Calculated properties

Lu3TaO7 [C2221]
functional: r2SCAN
theoretical density: 9.68 g/cm^3
energy above the lowest-energy combination of other phases: 14 meV atom⁻¹
cohesive energy per atom: 7.37 eV per atom

LiZr3TaN6 [Fdd2]
functional: r2SCAN
theoretical density: 6.65 g/cm^3
energy above the lowest-energy combination of other phases: 106 meV atom⁻¹
cohesive energy per atom: 6.54 eV per atom

Heusler LiNi2Sn
functional: r2SCAN
theoretical density: 7.69 g/cm^3
energy above the lowest-energy combination of other phases: 20 meV atom⁻¹
cohesive energy per atom: 3.76 eV per atom
electronic DOS g(E_F): 0.57 per eV per atom

Ag2Bi4O7 [Cc]
functional: optB86b-vdW
theoretical density: 8.89 g/cm^3

Ti7Pd9Sb9 [C2]
functional: PBEsol
theoretical density: 7.72 g/cm^3
electronic DOS g(E_F): 0.46 per eV per atom

Sr3MoO6 [P21/c]
functional: r2SCAN
theoretical density: 5.21 g/cm^3
energy above the lowest-energy combination of other phases: 12 meV atom⁻¹
cohesive energy per atom: 5.67 eV per atom

NiRh2O4 [Imma]
functional: r2SCAN+U
theoretical density: 7.09 g/cm^3
energy above the lowest-energy combination of other phases: 48 meV atom⁻¹

RuIn2 [Fddd]
functional: r2SCAN+rVV10
theoretical density: 10.14 g/cm^3
energy above the lowest-energy combination of other phases: 157 meV atom⁻¹
cohesive energy per atom: 4.04 eV per atom
electronic DOS g(E_F): 0.05 per eV per atom

Zn4B6O13 [I-43m]
functional: r2SCAN
theoretical density: 4.27 g/cm^3
energy above the lowest-energy combination of other phases: -39 meV atom⁻¹
cohesive energy per atom: 5.78 eV per atom

Ta2CuC [R-3m]
functional: r2SCAN
theoretical density: 13.27 g/cm^3
energy above the lowest-energy combination of other phases: 230 meV atom⁻¹
cohesive energy per atom: 7.15 eV per atom
electronic DOS g(E_F): 0.61 per eV per atom

ordered Zr0.5Ti0.5 [Amm2]
functional: r2SCAN
theoretical density: 5.66 g/cm^3
energy above the lowest-energy combination of other phases: 45 meV atom⁻¹
cohesive energy per atom: 5.14 eV per atom
electronic DOS g(E_F): 0.82 per eV per atom

KSrLa3Te10 [I4mm]
functional: rev-vdW-DF2
theoretical density: 6.08 g/cm^3
energy above the lowest-energy combination of other phases: 22 meV atom⁻¹
electronic DOS g(E_F): 0.29 per eV per atom

Cu(CO)(PF6) [P213]
functional: r2SCAN+U+rVV10
theoretical density: 2.56 g/cm^3
energy above the lowest-energy combination of other phases: 83 meV atom⁻¹

Pt2Cu5Ge [Pbam]
functional: r2SCAN
theoretical density: 12.57 g/cm^3
energy above the lowest-energy combination of other phases: 15 meV atom⁻¹
cohesive energy per atom: 4.52 eV per atom
electronic DOS g(E_F): 0.36 per eV per atom

LaAsO [I41/amd]
functional: r2SCAN
theoretical density: 6.27 g/cm^3
energy above the lowest-energy combination of other phases: 5 meV atom⁻¹
cohesive energy per atom: 5.74 eV per atom
electronic DOS g(E_F): 0.15 per eV per atom

AuGaO2 [P63/mmc]
functional: r2SCAN+rVV10
theoretical density: 10.42 g/cm^3
energy above the lowest-energy combination of other phases: 3 meV atom⁻¹
cohesive energy per atom: 4.51 eV per atom